DFT results

Te [C2/c] by r2SCAN+D3(BJ) => directional harmonic mean hole mass ⟨1/mh*⟩⁻¹ 0.696 m₀; vs measured: Te (P3121): hole mass 0.19 m_e (density-of-states)
OsCuO3 [R-3] by HSE06 hybrid DFT (remark: doubtful: a missing or small moment may come from starting with too little spin, or none) => theoretical electronic band gap 0.00 eV
Ga5CoY [P4/mmm] by BEEF-vdW => mean atomic volume 17.7 Å^3/atom
CsYMnCl6 [P312] by HSE06 hybrid DFT => unit-cell parameter a 6.812 angstrom, lattice parameter c 7.759 angstrom, ρ_calc 2.606 g cm⁻³, mean nearest-neighbour distance 2.676 angstrom
Pd2Fe5Mn [Pmmm] by r2SCAN meta-GGA => unit-cell parameter a 4.135 angstrom, cell parameter along the b axis 4.191 angstrom, lattice parameter c 6.108 angstrom, ρ_calc 8.582 g cm⁻³, mean nearest-neighbour distance 2.549 angstrom
cobalt disilicide (CoSi2) [C2/m] by r2SCAN meta-GGA => ρ_calc 5.126 g cm⁻³, mean nearest-neighbour distance 2.279 angstrom, unit-cell parameter a 7.842 angstrom, cell parameter along the b axis 3.337 angstrom, lattice parameter c 6.570 angstrom, angle between the a and c axes of the conventional cell 119.8 degrees; vs measured: CoSi2 (cubic, Fm-3m): density 4.94 g/cm³ (theoretical density)
TiCdTeO6 [P-31m] by SevenNet-l3i5 (machine-learned potential) => bulk elastic modulus 59 GPa
Pb2CdSnSe4 [Cmmm] by optB88-vdW (remark: doubtful: it includes the strain energy of another functional's geometry) => ΔHf -0.58 eV/atom